First-principles data

Within HSE06, LiAgAl2S4 [I-4, no. 82] is found to have a bulk modulus of 56 GPa.
Within HSE06, the (11-20) surface of Nb2CSb [R-3m] (11.4 Å film) is found to have a calculated band gap of 0.0 eV.
I incorporated on the Cl sublattice (I_Cl) (site 2 of 2) in ordered CsCl0.75Br0.25 [Cmmm, no. 65] (site fraction 1/12) was studied in MACE-MPA-0 (machine-learned potential), where its substitution energy equals 0.8 eV.
Within BEEF-vdW, Ag substituting for Cu in Cu2NiZnTe4 [I-42m] (1 in 8) is found to have a density of states within about 0.4 eV of the Fermi level of 0.710 states/eV per atom.